[GGA-PBEsol] Zr2V2CN in P2/m: average V-site bond length (3 nearest neighbors) = 2.014 angstrom